CrWI2Cl4 in P-1, No. 2
functional: r²SCAN+U
volume: 31.7 Å³ per atom